Simulation summary

| crystal | symmetry | functional | calculated bandgap [eV] |
|---|---|---|---|
| C₆H₄Au₂Cl₆N₂S₂ | C2/c | r²SCAN+rVV10 | 1.6 |
| Pb₂ZrTiO₆ | Cc | HSE06 | 3.8 |
| Cs₂Hg₃Sn₂S₈ | P1̄ | HSE06 | 2.6 |
| CaMg₄Ge₂ | P4₂/mnm | r²SCAN | 0.0 |
| ZrRhPdGa | I4̄m2 | r²SCAN | 0.0 |
| VNCl₄ | P1̄ | HSE06 | 2.6 |
| CeIrSiH | P4/nmm | HSE06 | 0.0 |
| Mg₃FeO₄ | P1̄ | HSE06 | 3.3 |
| Ba₂Cu₂ThTe₅ | C2/m | HSE06 | 0.7 |
| C₁₀H₁₃N₃O | P1̄ | HSE06 | 4.4 |
| Ba₂P₂O₇ | Amm2 | HSE06 | 6.3 |
| TlRh(SO₄)₂ | C2/m | r²SCAN | 1.8 |
| Ba₂HfSe₄ | P2₁/m | r²SCAN+rVV10 | 2.4 |
| Sr₃CaRh | C2/m | r²SCAN | 0.0 |
| KMnIrP₂ | I4̄m2 | r²SCAN | 0.0 |
| HIO₃ | P2₁2₁2₁ | GW (G₀W₀@r²SCAN) | 5.2 |